ordered Hf0.5Zr0.5H2 (space group C2/m, no. 12) | DFT (PBE) | computed band-gap energy: 0.0 eV
WTeMo2O12 (space group P4) | DFT (PBEsol) | cell length a: 5.241 Å | c-axis lattice parameter: 7.698 Å | ρ_calc: 5.461 g/cm^3 | average nearest-neighbor distance: 1.852 Å | avg. distance from Mo to its 6 NNs: 1.903 Å